Simulation summary

Cr4Fe2PtNi3 [P4mm] by r2SCAN meta-GGA (remark: doubtful: it relaxed to a cell whose proportions differ from the given one's by over 8%) -> volume 12 Å³/atom
Li2CaAsP [Cm] by r2SCAN meta-GGA -> volume 18 Å³/atom